{"formula": "antipolar Pbca phase of HfO2 with Mg substituted on 3.12% of the cation sites and 1.56% of the O sites vacant for charge compensation", "case": "clamped to the polar phase's (001) plane at -2% biaxial strain, in its own lowest orientation, one quasi-random Hf31MgO63 cell", "xc": "r2SCAN+rVV10", "effective CN of Mg": 5.8, "average bond length lav of Mg [Å]": 2.127, "effective CN of Hf": 6.7, "average bond length lav of Hf [Å]": 2.129, "effective CN of O": 3.4, "average bond length lav of O [Å]": 2.127}
{"formula": "monoclinic (P21/c) ZrO2 with Mg on 3.12% of the cation sites and compensating vacancies on 1.56% of the O sites", "case": "clamped to the polar phase's (111) plane at -1% biaxial strain, in its own lowest orientation, one quasi-random Zr31MgO63 cell", "xc": "r2SCAN+rVV10", "remark": "the monoclinic phase is strongly distorted", "effective CN of Mg": 4.8, "average bond length lav of Mg [Å]": 2.076, "effective CN of Zr": 6.3, "average bond length lav of Zr [Å]": 2.130, "effective CN of O": 3.2, "average bond length lav of O [Å]": 2.132}